Within GGA-PBEsol, AlNbO4 (I-4m2) (+1% biaxial strain in the (001) plane) is found to have a total energy per atom referenced to zero strain of 2.202 meV atom⁻¹ and a ⟨σ_∥⟩ (tension positive) of 3.282 GPa.
GeSb2S2Te2 (R3m, #160) was studied in HSE, where its theoretical electronic band gap equals 0.15 eV.
Within HSE, MgYScPt2 (F222, #22) is found to have an atomic volume of 20.8 Å^3/atom.
ordered PbSe0.75Te0.25 (Imm2, #44) was studied in HSE, where its theoretical electronic band gap equals 1.37 eV.
Within optPBE-vdW, TaAsO5 (P4/nmm, #129) (-1.2% uniaxial strain along [110]) is found to have an atomic volume of 13.2 Å^3/atom.
Zr3As4 (I-43d) was studied in PET-OMat-S (machine-learned potential), where its formation energy per atom equals -0.90 eV atom⁻¹.
ZnAl2SiN4 (Pm, #6) was studied in MS1, where its theoretical lowest direct band-gap energy E_dir equals 2.806 eV.
Li2BeSnTe4 (I-4, #82) was studied in GGA-PBEsol, where its softest optical mode frequency at q = 0 (negative if unstable) equals 43.26 cm-1, its average electronic part of the relative permittivity equals 8.143 and its long-wavelength index of refraction (isotropic average) equals 2.854.